With HSE, we obtain for eta-Ti3N2 [R-3m] (at 5 GPa) an average DOS within approximately ±0.2 eV of the Fermi level of 0.249 states/eV per atom. Calculations on ZrPd₃Au₂ [Cmmm] (+2% (001) biaxial strain) with HSE yield an average DOS within approximately ±0.2 eV of the Fermi level of 0.271 states/eV per atom, a strain-induced change in total energy of 7.278 meV per atom and a mean in-plane stress σ∥ (positive = tensile) of 3.284 GPa. Calculations on titanium carbide (TiC) [P6/mmm] (using the TiO cell parameters) with v2-sregTM yield an average DOS within approximately ±0.2 eV of the Fermi level of 0.664 states/eV per atom. With optB88-vdW, we obtain for Ti2TaWC4 [P2/m] an average DOS within approximately ±0.2 eV of the Fermi level of 0.359 states/eV per atom. Calculations on YPd₂Sn [Fm3̄m] (external pressure of 10 GPa) with HSE yield an average DOS within approximately ±0.2 eV of the Fermi level of 0.392 states/eV per atom and an avg. Fermi velocity vF of 6.236 10⁵ m/s. With vdW-DF3-opt2, we obtain for ZrPdSi [P6̄2m] an average DOS within approximately ±0.2 eV of the Fermi level of 0.441 states/eV per atom. With r²SCAN, we obtain for Rh₅Cd [P4/mmm] (under uniaxial strain of +2.4% in the [110] direction) an average DOS within approximately ±0.2 eV of the Fermi level of 1.300 states/eV per atom, a strain-induced change in total energy of 6.421 meV per atom and a uniaxial normal stress (compression negative) of 5.731 GPa. Calculations on VSnSSe₃ [Cm] with r2SCAN+SOC yield an average DOS within approximately ±0.2 eV of the Fermi level of 0.273 states/eV per atom, a largest on-site spin moment of 1.393 μ_B and a largest magnitude of the atomic orbital moment μL of 0.033 μ_B.